First-principles data

Crystal & Space group & System & Theory & Remark & Result \\
\hline
Ir2RuSi2 & P-3m1 & Au-on-Ir substitution, 1/12 substitution & optB88-vdW & doubtful: it includes the strain energy of another functional's geometry & ΔE_sub 0.70 eV \\
CaGe3S4 & Pm & neutral H interstitial, 32-atom cell & rVV10 & doubtful: the cells may differ in a second way, such as a distortion that only some of them made, so their differences needn't come from the stated change & calculated max. energy gap near EF 0.462 eV \\
TiV3C2P2 & P3m1 & - & PBEsol+DMFT & - & calculated E_gap 0.00 eV \\
CdS3TeZn3 & Cm & - & Stillinger-Weber (force field) & without LO-TO splitting & maximum zone-center phonon frequency (no LO-TO splitting) 436 cm^-1 \\